First-principles data

ordered Ge₀.₁₂₅Si₀.₈₇₅ (Cm) by Tersoff (force field) (remark: without LO-TO splitting) => highest phonon wavenumber at q = 0 (without LO–TO splitting) 530 cm^-1
SrMg₂H₆ (P3̄1m), under biaxial strain of -2.25% in the (112̄0) plane, other dimensions fixed by HISS (remark: without LO-TO splitting) => highest phonon wavenumber at q = 0 (without LO–TO splitting) 1424 cm^-1
In₄BP₄As (I4̄m2), P = 1 GPa by r²SCAN (remark: without LO-TO splitting) => highest phonon wavenumber at q = 0 (without LO–TO splitting) 585 cm^-1
ordered In₀.₆Al₀.₄P₀.₈Sb₀.₂ (R3m), under biaxial strain of +4.5% in the (0001) plane, other dimensions fixed by r²SCAN (remark: without LO-TO splitting) => highest phonon wavenumber at q = 0 (without LO–TO splitting) 414 cm^-1
Ag₄SnBi (P4/mmm) by r²SCAN (remark: without LO-TO splitting) => highest phonon wavenumber at q = 0 (without LO–TO splitting) 137 cm^-1
Sc2CrN3 (I4/mmm), on the lattice of Sc2TiN3 by HSE06 (remark: without LO-TO splitting) => highest phonon wavenumber at q = 0 (without LO–TO splitting) 656 cm^-1
LaAu₄Pd (F4̄3m) by PET-MAD-S 1.6 (machine-learned potential) (remark: without LO-TO splitting) => highest phonon wavenumber at q = 0 (without LO–TO splitting) 204 cm^-1
Cs₄ZnP₂ (R3̄m), under biaxial strain of +1.6% in the (0001) plane, other dimensions fixed by r²SCAN (remark: without LO-TO splitting) => highest phonon wavenumber at q = 0 (without LO–TO splitting) 410 cm^-1
BaPt4Cd (F-43m), on the lattice of BaPt4In by PBEsol (remark: without LO-TO splitting) => highest phonon wavenumber at q = 0 (without LO–TO splitting) 202 cm^-1
α-VIr (Cmmm), -1.5% uniaxial strain along [100] by SG4 (remark: without LO-TO splitting) => highest phonon wavenumber at q = 0 (without LO–TO splitting) 352 cm^-1
BaCa2Br6 (P-31m), -1.2% uniaxial strain along [0001] by HSE06 (remark: without LO-TO splitting) => highest phonon wavenumber at q = 0 (without LO–TO splitting) 203 cm^-1
BaBSe₃ (P1) by r²SCAN (remark: without LO-TO splitting) => highest phonon wavenumber at q = 0 (without LO–TO splitting) 823 cm^-1